Simulation summary

| compound | system | method | remark | nuclear quadrupole coupling constant C_Q of ¹⁷O [MHz] |
|---|---|---|---|---|
| amorphous In-Ga-O with In:Ga = 1:2 | O atom (bonded to 3 Ga at 1.81 to 1.91 Å), quenched sample no. 7, free of defects | LAK on r2SCAN geometries | such values missed their lab check; a learned potential made the glass | 4.34 |